Computed values

AlSCl (space group P3m1), +0.5% strain applied along the [1-100] axis; PET-OMAD-S+D3(BJ) (machine-learned potential); atomic volume 22.1 A^3/atom
PtTe2 (space group P-3m1); r²SCAN+D3(BJ); unit-cell parameter a 4.040 Å; c-axis lattice parameter 5.262 Å; density 10.05 g cm⁻³; mean nearest-neighbour distance 2.700 Å; average distance d_avg from Te to the 3 nearest atoms 2.700 Å [observed: a = 4.026, c = 5.221 Å (Cd(OH)2 type, 293 K, X-ray powder diffraction), density 10.16 g/cm³ (moncheite)]
AsCl2Br (space group P1), at 6 GPa; DFT (LDA); atomic volume 21.5 A^3/atom
ScCuSn (space group P6_3mc); PET-OMAD-S (machine-learned potential); softest optical mode frequency at q = 0 (negative if unstable) 99.26 cm-1
ordered W0.5Mo0.5O2 (space group Imm2); DFT-PBEsol; E_form -1.61 eV per atom
Hf2TaN3 (space group C2/m); DFT-PBEsol; calculated bandgap energy 0.00 eV
In2Ga2BAs5 (space group I-4m2), +1.5% uniaxial strain along [110]; GAM; softest optical mode frequency at q = 0 (negative if unstable) 44.88 cm-1
CaSnSSe (space group Pmm2); DFT-PBEsol (remark: without LO-TO splitting); highest optical phonon frequency at Γ 202 cm-1
ordered TiGa0.5Al1.5 (space group R-3m); DFT (r2SCAN); density 4.368 g cm⁻³; mean nearest-neighbour distance 2.685 Å; unit-cell parameter a 5.120 Å; c-axis lattice parameter 12.38 Å; avg. NN distance at the Ti site (16 neighbors) 3.022 Å
In3Ga2B2Bi7 (space group R3m); PET-OMAD-S (machine-learned potential) (remark: without LO-TO splitting); highest optical phonon frequency at Γ 449 cm-1
Sr2YAuO6 (space group Fm-3m); hybrid DFT (HSE06); calculated bandgap energy 3.59 eV
YRu2SiP (space group I4mm); DFT (r2SCAN); density of states within about 0.2 eV of the Fermi energy 0.317 states/eV per atom